DFT results

NaCl-type ZnO with Zr on 4.17% of cation sites, compensated by 4.17% cation-site vacancies (zero external stress, random alloy modelled by one Zn₄₄Zr₂O₄₈ SQS) was studied in PBEsol (remark: not checked against measurements), where its a equals 4.273 Å.